Calculated properties

According to vdW-DF2, InPd3 in Pm-3m has a lowest optical-branch frequency at the BZ center (negative for an imaginary mode) of 93.94 1/cm.
According to GGA-PBEsol, ordered Mg0.5Zn0.5Lu in Fm-3m has an elastic stiffness c44 of 51.51 GPa, a direction-averaged ω_p of 3.462 eV, a mean ρ_0 × λ over crystal directions of 14.84 10⁻¹⁶ Ω m², a Poisson's ratio (Hill) of 0.270, a polycrystalline longitudinal sound velocity of 3.485 km/s and an isotropic aggregate V_S of 1.957 km/s.
At the r²SCAN+D3(BJ)-ATM level, Ti2ZrO6 in Cm (remark: doubtful: it includes the strain energy of another functional's geometry) shows an E_form of -3.4 eV/atom.
According to rVV10, ZrAuCl6 in P-1 (-2% biaxial strain in the (010) plane) (remark: without LO-TO splitting) has a maximum zone-center phonon frequency (no LO-TO splitting) of 332 1/cm.
At the r²SCAN level, Sr4NBiO in I4mm shows an average volume per atom of 27 A^3/atom.
According to evGW@r²SCAN, ZrAs2O6F2 in P-3m1 (under an applied pressure of 2 GPa) has a computed energy gap of 7.7 eV.
At the PET-OMat-S (machine-learned potential) level, ordered LaTa0.5Nb1.5Ir2 in C222 (remark: without LO-TO splitting) shows a maximum zone-center phonon frequency (no LO-TO splitting) of 258 1/cm.
At the SCAN+rVV10 level, TeP2O6F2 in P-3 shows an average volume per atom of 14 A^3/atom.